r2SCAN predicts that BaPd<sub>2</sub>Zn<sub>3</sub> in #63 has a shear modulus of 24 GPa and an E of 65 GPa.

r2SCAN+rVV10 gives InSe in #140 a net magnetic moment μ of 0.00 μB/atom.

r2SCAN+U+rVV10 predicts that antipovite (Cu<sub>5</sub>O<sub>2</sub>(PO<sub>4</sub>)<sub>2</sub>) has a formation energy from the elements of -1.53 eV/atom.

r2SCAN gives Hf<sub>15</sub>Ti<sub>16</sub>FeAl<sub>16</sub> in #164 (non-spin-polarized) an average volume per atom of 17.8 Å³ per atom.